{"compound": "SrTc2O8", "space_group": "R-3", "method": "r²SCAN", "calculated band gap Eg [eV]": 3.62}